PBE0-D3(BJ) gives the gas-phase reaction Se(NH2)2 → Se(NH2) + NH2 a length of the Se-N bond to the dissociating ligand before dissociation of 1.830 Å, a total Wiberg-Mayer bond order to the leaving ligand of 0.97, a relaxed force constant (1/compliance constant) of the scissile bond of 278 N/m, a QTAIM charge of the leaving ligand in the reactant of -0.38 e and an electronic dissociation energy to unrelaxed fragments of 254 kJ/mol.

PBE0-D3(BJ) gives the gas-phase reaction SeH(NMe2) → SeH + NMe2 a length of the Se-N bond to the dissociating ligand before dissociation of 1.839 Å, a total Wiberg-Mayer bond order to the leaving ligand of 0.97, a relaxed force constant (1/compliance constant) of the scissile bond of 288 N/m, a QTAIM charge of the leaving ligand in the reactant of -0.31 e and an electronic dissociation energy to unrelaxed fragments of 221 kJ/mol.

PBE0-D3(BJ) predicts that the gas-phase reaction SeH(NEtMe) → SeH + NEtMe has a length of the Se-N bond to the dissociating ligand before dissociation of 1.842 Å, a total Wiberg-Mayer bond order to the leaving ligand of 0.96, a relaxed force constant (1/compliance constant) of the scissile bond of 282 N/m, a QTAIM charge of the leaving ligand in the reactant of -0.31 e and an electronic dissociation energy to unrelaxed fragments of 222 kJ/mol.